DFT results

Q: What does GFN1-xTB (tight binding) give for S-site P (PS) (3-fold site) in MgTi4S8 (R-3m) (1 out of 32) (remark: doubtful: it relaxed to a cell whose proportions differ from the given one's by over 8%)?
A: The mean density of states in a window of roughly ±0.4 eV centred on E_F is 1.897 states/eV per atom.

Q: What does r²SCAN give for CrIr (P4/mmm)?
A: The cell volume per atom is 12.9 Å³ per atom.